Simulation summary

Compound, System, Method, Remark, Result
zinc diffusion in bulk face-centered cubic copper, -, RPBE, the same calculation in r2SCAN missed its lab check, activation energy including any defect formation 1.64 eV
diffusion of B in bulk bcc Mo, -, r2SCAN, this method missed its lab check, activation energy including any defect formation 1.28 eV
"GB diffusion of Si in fcc Al, Σ9 (221)[1-10] symmetric tilt boundary", -, r2SCAN, this method missed its lab check, "activation energy including any defect formation (along [1-10]) 0.78 eV; activation energy including any defect formation (along [11-4]) 1.06 eV; activation energy in the easiest direction minus the bulk's -0.56 eV; activation energy in the easiest direction minus the bulk's, plus the segregation energy -0.82 eV"
grain boundary diffusion of Te along the Σ5 (210)[001] symmetric tilt grain boundary in fcc Ag, -, PBEsol, the same calculation in r2SCAN missed its lab check, activation energy including any defect formation (along [1-20]) 0.89 eV
Ru self-diffusion along the (10-11)[1-210] STGB in hcp Ru, -, RPBE, the same calculation in r2SCAN missed its lab check, activation energy including any defect formation (along [1-210]) 3.25 eV; activation energy including any defect formation (along [10-1-2]) 4.08 eV
Rh self-diffusion along the coincidence interface of Rh(111) with O-terminated α-quartz SiO2(0001), "matched at 13:4 surface cells, rotated by 13.9°, SiO2 strained by -1.5% and -1.5%", PBEsol, the same calculation in r2SCAN missed its lab check; an idealized interface, activation energy including any defect formation (along [-101]) 2.43 eV; activation energy including any defect formation (along [1-21]) 2.43 eV
Ir self-diffusion along the coincidence interface of Ir(111) with TiN(001), "matched at 16:11 surface cells, rotated by 4.3°, TiN strained by 3.6% and 0.3%", r2SCAN, this method missed its lab check; an idealized interface, activation energy including any defect formation (along [-101]) 2.83 eV; activation energy including any defect formation (along [1-21]) 2.83 eV; activation energy in the easiest direction minus the bulk's -1.50 eV
F diffusion along the Σ3 (111)[1-10] symmetric tilt grain boundary in bcc W, -, PBEsol, the same calculation in r2SCAN missed its lab check, "activation energy including any defect formation (along [1-10]) 0.66 eV; activation energy including any defect formation (along [11-2]) 0.66 eV; activation energy in the easiest direction minus the bulk's -0.38 eV; activation energy in the easiest direction minus the bulk's, plus the segregation energy -3.17 eV"
silver diffusion in bulk face-centered cubic gold, -, r2SCAN, this method missed its lab check, activation energy including any defect formation 0.98 eV